| Crystal | Method | Remark | Result |
|---|---|---|---|
| amorphous Cu74Y26 | r²SCAN | a learned potential made the glass | material density 7.110 g cm⁻³; mean coordination number 11.6; bond length (mean) 2.806 Å; ΔEf -0.155 eV per atom |
| a-Ge5Se82Si13 | r2SCAN+rVV10 | a learned potential made the glass | material density 3.891 g cm⁻³; modulus of elasticity 12.1 GPa; mean coordination number 2.36; bond length (mean) 2.335 Å; ΔEf -0.155 eV per atom |
| a-Ge5S71Se19Te5 | r2SCAN with HSE06's shift | a learned potential made the glass; this method failed a lab check: Tauc gap, between like materials | theoretical Tauc band gap 1.98 eV |
| amorphous Si80Al12Ca8 oxide | r2SCAN+rVV10 | a learned potential made the glass | material density 2.351 g cm⁻³; modulus of elasticity 70.4 GPa; average cation coordination 4.16; bond length (mean) 1.732 Å; ΔEf -3.02 eV per atom |
| amorphous Ta76Al24 oxide | r2SCAN with HSE06's shift | a learned potential made the glass | theoretical Tauc band gap 4.75 eV; index of refraction at 633 nm 2.007 |
| a-Si0.78Sr0.16Al0.06O1.81 | r2SCAN+rVV10 | a learned potential made the glass | material density 2.733 g cm⁻³; modulus of elasticity 66.4 GPa; average cation coordination 4.42; bond length (mean) 1.866 Å; ΔEf -3.06 eV per atom |
| a-Hf0.36Al0.34Ta0.3O1.98 | r²SCAN | a learned potential made the glass | ε(0) 16.8 |
| a-Hf0.79Y0.21OxNy (N/(N+O) = 0.08) | r2SCAN+rVV10 | a learned potential made the glass | material density 8.701 g cm⁻³; modulus of elasticity 154 GPa; average cation coordination 6.34; bond length (mean) 2.154 Å; ΔEf -3.59 eV per atom |
| a-Ga13In9Se64Te14 | r²SCAN | a learned potential made the glass | ε(0) 15.1 |
| amorphous Ge45Te50Se5 | r2SCAN with HSE06's shift | a learned potential made the glass | index of refraction at 1550 nm 4.711 |
| amorphous Co48Fe40P12 | r²SCAN | a learned potential made the glass | material density 7.903 g cm⁻³; mean coordination number 12.4; bond length (mean) 2.536 Å; ΔEf -0.0533 eV per atom |
| a-As30Ge17Se36Te17 | r²SCAN | a learned potential made the glass | ε(0) 12.5 |
| a-Zr0.5Si0.37Y0.13O1.935 | r2SCAN with HSE06's shift | a learned potential made the glass | theoretical Tauc band gap 5.39 eV; index of refraction at 633 nm 1.917 |
| a-Ti0.85Al0.15O1.925 | r2SCAN with HSE06's shift | a learned potential made the glass | theoretical Tauc band gap 4.00 eV; index of refraction at 633 nm 2.342 |
| a-Ti0.61Pb0.39O1.61 | r2SCAN+rVV10 | a learned potential made the glass | material density 6.033 g cm⁻³; modulus of elasticity 60.6 GPa; average cation coordination 5.55; bond length (mean) 2.172 Å; ΔEf -2.72 eV per atom |
| a-Al0.85Y0.15O1.5 | r²SCAN | a learned potential made the glass | ε(0) 9.57 |
| amorphous Zr52Hf37Sc11 oxynitride with 49% N | r2SCAN+rVV10 | a learned potential made the glass | material density 7.088 g cm⁻³; modulus of elasticity 156 GPa; average cation coordination 5.87; bond length (mean) 2.149 Å; ΔEf -2.69 eV per atom |
| a-Ga0.32In0.24Sn0.24Zn0.2O1.52 | r²SCAN | a learned potential made the glass | ε(0) 14.6 |
| a-Ti0.51Mg0.49O1.51 | r2SCAN+rVV10 | a learned potential made the glass | material density 3.595 g cm⁻³; modulus of elasticity 122 GPa; average cation coordination 5.40; bond length (mean) 1.987 Å; ΔEf -3.19 eV per atom |
| a-Si0.54H0.46 (ρ = 1.848 g/cm³) | r2SCAN+rVV10 | a learned potential made the glass | modulus of elasticity 55.1 GPa; mean coordination number 4.00; bond length (mean) 2.331 Å; ΔEf 0.155 eV per atom; pressure (p) 2.5 GPa |
| a-Al0.43Ge0.42Si0.1Ga0.05O1.76 | r2SCAN with HSE06's shift | a learned potential made the glass | theoretical Tauc band gap 4.66 eV; index of refraction at 633 nm 1.687 |
| a-Zr0.55Si0.37La0.08O1.96 | r²SCAN | a learned potential made the glass | ε(0) 15.2 |
| a-S15Sb52Te33 | r²SCAN | a learned potential made the glass | ε(0) 40.4 |
| a-S54Sb31Se15 | r2SCAN+rVV10 | a learned potential made the glass | material density 3.996 g cm⁻³; modulus of elasticity 19.7 GPa; bond length (mean) 2.468 Å; ΔEf -0.113 eV per atom |
| a-Al0.53Si0.25B0.22OxNy (N/(N+O) = 0.16) | r2SCAN+rVV10 | a learned potential made the glass | material density 2.793 g cm⁻³; modulus of elasticity 127 GPa; average cation coordination 4.04; bond length (mean) 1.711 Å; ΔEf -2.66 eV per atom |
| a-Zr0.47Ti0.31Hf0.11Y0.11O1.945 | r2SCAN with HSE06's shift | a learned potential made the glass | theoretical Tauc band gap 4.39 eV; index of refraction at 633 nm 2.195 |
| a-Al0.68Si0.2Lu0.12OxNy (N/(N+O) = 0.37) | r2SCAN with HSE06's shift | a learned potential made the glass | theoretical Tauc band gap 4.89 eV; index of refraction at 633 nm 1.867 |
| amorphous Hf82Sc18 oxide | r2SCAN with HSE06's shift | a learned potential made the glass | theoretical Tauc band gap 5.56 eV; index of refraction at 633 nm 2.079 |
| amorphous In45Sn32Ga23 oxide | r²SCAN | a learned potential made the glass | ε(0) 14.1 |
| a-Hf0.62La0.22Zr0.16O1.89 | r2SCAN with HSE06's shift | a learned potential made the glass | theoretical Tauc band gap 5.40 eV; index of refraction at 633 nm 2.083 |
| amorphous In54Mg30Sn16 oxide | r²SCAN | a learned potential made the glass | ε(0) 14.9 |
| Ni68Ti6Y26 metallic glass | r²SCAN | a learned potential made the glass | material density 7.091 g cm⁻³; mean coordination number 11.5; bond length (mean) 2.760 Å; ΔEf -0.260 eV per atom |